Simulation summary

Si(100)-(2×1), with one OH and one H on each dimer, and every OH on the same side of the row, Sn atom (in Cl3Sn; bonded to 3 Cl, and to Si of the surface) of reacted SnCl4 (split into Cl3Sn (on Si) and Cl (on Si)), coverage 0.85 per nm² by HSE06 ΔSCF on r2SCAN+rVV10 geometries (remark: its lab check passed, but had no case like this; the surface is metastable, as it has a lower form; its calibration, in a metal, may not carry over; other products may be lower; less sure, as electrons probably drifted into a level that the hole pulls down) => Sn 3d5/2 core ionization energy (relative to the vacuum level of the surface with no adsorbate, calibrated using one experimental peak) 491.72 eV
pristine Cu(111), Sn atom (in H2Sn; bonded to 2 H, and to 3 Cu of the surface) of reacted SnH4 (split into H2Sn (on Cu) and 2 × H (on Cu)), surface concentration Γ = 1.14 nm⁻² by r2SCAN ΔSCF on r2SCAN+rVV10 geometries (remark: its lab check passed, but had no case like this; its calibration, in a metal, may not carry over; other products may be lower) => E_B(Sn 3d5/2) (E_F = 0, calibrated to one experimental line) 484.92 eV
a-Al2O3-coated a-InGaZnO4, added Sn atom (bonded to 6 O at 1.98 to 2.21 Å; 2.7 Å into the amorphous InGaZnO4 from the interface) at Sn on Ga's site with added H (charge +2; 2.0 Å into the amorphous InGaZnO4 from the interface) in a stack by r2SCAN ΔSCF on HSE06 geometries (remark: atoms' shifts narrowly missed their lab check; one small model of the interface; includes a wider rearrangement of the stack) => Sn 3d5/2 core-level binding energy referenced to the a-InGaZnO4 VBM (calibrated against one experimental line) 485.13 eV
OH-terminated m-HfO2(-111) (terminal OH: 2.3 nm⁻², bridging OH: 2.3 nm⁻²), Sn atom (bonded to 4 Cl, and to O of the surface) of intact adsorbed SnCl4, surface concentration Γ = 0.76 nm⁻² by PBEsol ΔSCF on r2SCAN+rVV10 geometries (remark: its lab check passed, but had no case like this; its calibration, in a metal, may not carry over; a bond of the surface opens) => Sn 3d5/2 core ionization energy (relative to the vacuum level of the surface with no adsorbate, calibrated using one experimental peak) 492.69 eV